{"formula": "Sr2Sn", "sg": "Fm-3m", "case": "on the lattice of Sr2Ge", "xc": "DFT (r2SCAN)", "computed band gap [eV]": 0.52}
{"formula": "AuSn", "sg": "Pnma, #62", "xc": "DFT (PBEsol)", "computed band gap [eV]": 0.00, "lab value": "AuSn (B8_1, P63/mmc): band gap = 0 eV (a metal, no gap)"}
{"formula": "MgCdZn2O4", "sg": "I-4m2", "case": "+3% biaxial strain in the (001) plane, other dimensions held", "xc": "hybrid DFT (HSE06)", "computed band gap [eV]": 1.79}
{"formula": "GeSiO4", "sg": "I41md", "xc": "hybrid DFT (HSE06)", "computed band gap [eV]": 5.29}
{"formula": "Sr4Ir2Pt2C3N", "sg": "Fmmm, #69", "xc": "r2SCAN+SOC", "computed band gap [eV]": 0.00}
{"formula": "SiSSe", "sg": "Cmmm", "xc": "rev-vdW-DF2", "computed band gap [eV]": 1.89}
{"formula": "chalcopyrite ZnGeP2", "sg": "I-42d, #122", "case": "-1.5% equibiaxial strain in (001)", "xc": "DD-RSH-CAM", "computed band gap [eV]": 1.81, "lab value": "unstrained ZnGeP2 (I-42d): band gap = 2.2 eV"}
{"formula": "ordered Cd0.25Hg0.25Zn0.5Te", "sg": "I-4, #82", "xc": "hybrid DFT (HSE06)", "computed band gap [eV]": 1.33}
{"formula": "perovskite KZnF3", "sg": "Pm-3m", "xc": "PBE0@PBE", "computed band gap [eV]": 7.20}
{"formula": "Fr3ScF6", "sg": "I4/m, #87", "case": "using the Fr3LuF6 cell parameters", "xc": "hybrid DFT (HSE06)", "computed band gap [eV]": 7.46}
{"formula": "Ga2NAs", "sg": "P-4m2, #115", "case": "[110], [001] shear strain component = +4.5%", "xc": "MS2", "computed band gap [eV]": 0.00}
{"formula": "Cs2RbMg3H9", "sg": "R-3m", "case": "-3% uniaxial strain along [11-20], other dimensions held", "xc": "DFT (r2SCAN)", "computed band gap [eV]": 3.51}
{"formula": "In2Sc2AlN5", "sg": "R3m", "xc": "hybrid DFT (HSE06)", "computed band gap [eV]": 2.11}
{"formula": "ordered PbGeS0.5Te1.5", "sg": "R3m, #160", "case": "+1.2% equibiaxial strain in (0001)", "xc": "RS-DDH", "computed band gap [eV]": 1.02}
{"formula": "Zn3S2Se", "sg": "P63mc, #186", "xc": "HISS", "computed band gap [eV]": 3.25}
{"formula": "AlZr2Au3", "sg": "P4/mmm, #123", "xc": "hybrid DFT (HSE06)", "computed band gap [eV]": 0.00}
{"formula": "Ir6Zn3ZrAl2", "sg": "Immm, #71", "case": "-0.75% equibiaxial strain in (100)", "xc": "HISS", "computed band gap [eV]": 0.00}
{"formula": "CuAgTe4O10", "sg": "P-1, #2", "xc": "HSE06+D3(BJ)", "computed band gap [eV]": 1.49}
{"formula": "GaBP2", "sg": "P-4m2, #115", "xc": "GW (G₀W₀@HSE06)", "computed band gap [eV]": 1.52}
{"formula": "ordered Hg0.25Zn0.75Te", "sg": "Pmm2, #25", "xc": "DFT (PBEsol)", "computed band gap [eV]": 0.58}
{"formula": "ordered Hg0.75Zn0.25Te", "sg": "Amm2, #38", "case": "under an applied pressure of 1 GPa", "xc": "DFT (LDA)", "computed band gap [eV]": 0.00}
{"formula": "ZrSc2Pt3Pd3In3", "sg": "Imm2, #44", "xc": "DFT (r2SCAN)", "computed band gap [eV]": 0.00}
{"formula": "Li2CaMg3Au6", "sg": "Cmmm", "xc": "OFR2", "computed band gap [eV]": 0.00}
{"formula": "CrB-type ScSi", "sg": "Cmcm", "case": "-3% uniaxial strain along [010]", "xc": "hybrid DFT (HSE06)", "computed band gap [eV]": 0.00, "lab value": "unstrained ScSi (Cmcm): band gap = 0 eV (metallic, no gap)"}
{"formula": "InGa2Al3Sb6", "sg": "P3m1, #156", "xc": "DFT (LDA)", "remark": "doubtful: the gap is so narrow that the bands may be crossed or inverted", "computed band gap [eV]": 0.11}
{"formula": "Ge2BiGaTe5", "sg": "Cm, #8", "case": "using the Ge2BiSbTe5 cell parameters", "xc": "r2SCAN0", "computed band gap [eV]": 1.42}
{"formula": "LaPtNi", "sg": "Imma, #74", "xc": "hybrid DFT (HSE06)", "computed band gap [eV]": 0.00}
{"formula": "ordered SnCdSe1.5Te0.5", "sg": "Pm, #6", "case": "using the Zn2Cd2Se3Te cell parameters", "xc": "DFT (PBEsol)", "computed band gap [eV]": 0.00}
{"formula": "MgIn2GeN4", "sg": "I-4", "case": "on the lattice of MgGa2GeN4", "xc": "DFT (LDA)", "computed band gap [eV]": 1.63}
{"formula": "RuRhInSn", "sg": "F-43m, #216", "xc": "HISS", "computed band gap [eV]": 0.00}
{"formula": "SnPbSi2Se6", "sg": "P312", "xc": "rVV10", "computed band gap [eV]": 0.00}
{"formula": "ordered Ge0.3Si0.7", "sg": "Imm2, #44", "xc": "r2SCAN+rVV10", "computed band gap [eV]": 0.57, "lab value": "Ge0.3Si0.7 (alloy, amorphous): optical gap = 1.5 eV (film, hydrogenated amorphous alloy)"}